DFT results

With ωB97X-D3(BJ), we obtain for the protonolysis reaction NbHCl4(g) + H2(g) → NbH2Cl3(g) + HCl(g) a first reactant's reacting Nb–Cl bond length of 2.25 Å, a BO_Mayer(Nb–Cl) of the reacting bond in reactant 1 of 1.14, a Nb Hirshfeld charge (first reactant) of 0.70 e, a reacting H–H bond distance in reactant 2 of 0.76 Å and a bond order (Mayer) of the second reactant's H-H bond involved in the reaction of 1.00.
With DFT (PBEsol), we obtain for a solute S atom at the coincidence boundary between the (0001) faces of Ru and Ti (one solute atom per 1.01 nm², with Ti strained 2.2% and 2.2% to fit a 16:13 surface-cell match at 13.9° rotation) (remark: not checked against measurements; an idealized interface, with no sites tried inside the Ti) a min E_seg vs. substitutional solute in bulk Ru (E_seg < 0: segregation favored) of -3.11 eV.
With HSE06-D3(BJ)//r2SCAN+rVV10, we obtain for the etch step *GaF + HF(g) → *GaF-F + H (on 1 O), where F is shared with Ga (HF splitting its H-F bond; once the site has reacted with 1 HF) on bare β-Ga2O3(010) (1.37 nm² cell) (remark: not checked against measurements; a barrierless path may exist; a higher saddle may lie on the way; a lower path may exist; a surface atom is also pulled from its site; the molecule first splits at other atoms; the saddle covers only a later part of the step; the saddle covers only part of the step; the surface is metastable, as it has a lower form) a reverse barrier height of 0.17 eV.
With PBE0-D3(BJ)//ωB97X-D3(BJ), we obtain for the gas-phase ion-pair formation e⁻ + SeH(hmds) → SeH⁻ + hmds⁺ (rearranged) + e⁻ (hmds: bis(trimethylsilyl)amido) (remark: not checked against measurements) a thermochemical threshold at 0 K of 6.04 eV.
With r2SCAN ΔSCF on r2SCAN+rVV10 geometries, we obtain for a W atom (bonded to 2 O and 2 Cl, and to O of the surface) of intact adsorbed WO2Cl2 on α-cristobalite SiO2(101) with 4.9 Q³ silanols/nm² (surface coverage 0.61 nm⁻²) (remark: its lab check passed, but had no case like this; its calibration, in a metal, may not carry over; less sure for a transition metal in a compound) a W 4f7/2 binding energy (referenced to the vacuum level of the adsorbate-free surface, calibrated to one measured line) of 41.65 eV.
Calculations on an In atom (bonded to 5 O at 2.08 to 2.28 Å) in amorphous In-Ga-Zn-O (In:Ga:Zn = 5:1:3) (defect-free quenched configuration #5) with LAK on r2SCAN geometries (remark: such values missed their lab check, which had only other elements; a learned potential made the glass; the sign means little, as η is near 1) yield an indium-115 quadrupolar coupling C_Q of -124 MHz.
Calculations on a Pb atom occupying an Al lattice site in InAlP2 (P-4m2) with r2SCAN with HSE06 band edges (remark: such peaks were too low in GaN; this method missed its lab check on levels) yield a vertical emission energy for radiative hole capture by the 0 state of 1.14 eV.
Calculations on an N atom (in C6H18N3Zr; bonded to 2 C and Zr, and to Ge of the surface) of the adsorbed product of the step Zr(NMe2)4 → Zr(NMe2)3* + NMe2* on bare Ge(100), with buckled dimers (p(2×2)) (coverage 0.78 per nm²) with PBEsol ΔSCF on r2SCAN+rVV10 geometries (remark: not checked against measurements; the product may have lower forms) yield a N 1s core-level shift relative to N bonded to 2 C and Zr in gas-phase Zr(NMe2)4 of 1.00 eV.
Calculations on AlF adsorbed on Rh(100) with optB88-vdW//rev-vdW-DF2 (remark: the same calculation in rev-vdW-DF2 missed its lab check on binding energies) yield a harmonic free energy of adsorption at 10 Pa and 200 °C of -2.36 eV, a harmonic free energy of adsorption at 10 Pa and 300 °C of -2.13 eV and a harmonic free energy of adsorption at 10 Pa and 400 °C of -1.90 eV.
With harmonic transition-state theory on RPBE//rev-vdW-DF2, we obtain for the reaction Ta(CH3O)5(NH2)* → Ta(CH3O)5(NH)* + H* on N-terminated ε-TaN(10-11) a lg(k_fwd/s⁻¹) at 200 °C of 1.4, a lg(k_fwd/s⁻¹) at 300 °C of 3.4, a lg(k_fwd/s⁻¹) at 400 °C of 4.9 and a base-10 logarithm of the per-site reverse rate constant in s⁻¹ at 300 °C and unit coverages of -14.3.
Calculations on a single Bi adatom at a close-packed step of Ni(100) with RPBE (remark: the same calculation in r2SCAN+rVV10 missed its lab check on barriers) yield an activation energy for adatom hopping on the upper terrace of 0.593 eV, a step-edge diffusion barrier (hopping along the step's foot) of 0.278 eV, a step-down diffusion barrier via the hopping mechanism, relative to the upper-edge site of 0.932 eV, an excess energy of the hop-down transition state over the terrace-hop transition state of 0.395 eV, a step-edge exchange barrier for downward transport, referenced to the adatom at the upper edge of 0.909 eV and a step-edge (Ehrlich–Schwoebel) barrier for interlayer exchange, descent saddle minus terrace saddle of 0.372 eV.
Calculations on Os migration by the vacancy mechanism in ScAl (Pm-3m) (starting from Os on Sc's site and a vacancy of Sc, whose lowest pair has Os moved to Al's site) with optB86b-vdW on r2SCAN geometries (remark: the same calculation in r2SCAN missed its lab check) yield an activation energy of diffusion at a fixed vacancy concentration of 1.14 eV.
With rev-vdW-DF2, we obtain for a MoS2 monolayer on a polar CuInP2Se6 monolayer (cells: 2×2 on 1×1, polar layer: strained to match, dipole toward MoS2, Cu side at the interface) (remark: not checked against measurements; sensitive to the choice of valence shells) a layer-layer binding energy of 19.29 meV Å⁻² and an interlayer spacing d (between the facing atomic planes) of 3.280 Å.
With DFT (PBEsol), we obtain for Hf at the Σ11 (113)[1-10] symmetric tilt grain boundary in fcc Cu (one solute atom per 0.85 nm²) (remark: the same calculation in r2SCAN missed its lab check) a min E_seg vs. substitutional solute in bulk Cu (E_seg < 0: segregation favored) of -0.40 eV.
With r2SCAN molecular dynamics, we obtain for one impact of a neutral 25 eV Ar atom on β-Si3N4(0001) surface with 6.0 NH2/nm² and 6.0 NH/nm² (incident along the normal, on a line that passes 1.55 Å from H 0.1 Å above the top and 0.40 Å from H 0.8 Å below the top, slab at 0 K, at the moment of the greatest force on the projectile) (remark: one trajectory, not a mean) a force felt by the impacting particle of 20.0 eV/Å, a projectile–nearest N distance of 1.75 Å, a projectile depth coordinate measured from the host's highest atom (positive into the solid) of 0.10 Å and a projectile kinetic energy of 9.77 eV.
With DFT (r2SCAN), we obtain for Te-doped In2O3 (Ia-3, 9.5×10²⁰ cm⁻³, 3.12% of In sites substituted) (neutral dopant in a periodic supercell, site coordinated by 6 O, undoped r2SCAN lattice parameters, site symmetry 3, without SOC) (remark: not checked against measurements; another form is close in energy, and other methods may prefer it) a computed mean height above the valence band edge of the impurity band in the forbidden gap of 1.00 eV, a computed offset from the valence band maximum to the bottom of the in-gap dopant band of 0.72 eV, a computed energy above the VBM of the top of the impurity band in the bandgap of 1.06 eV, an electron occupancy of the impurity band in the bandgap of 100 %, a degree of localisation on Te of the impurity band in the gap of 23 % and a contribution from the neighbours of Te to the impurity band in the band gap of 57 %.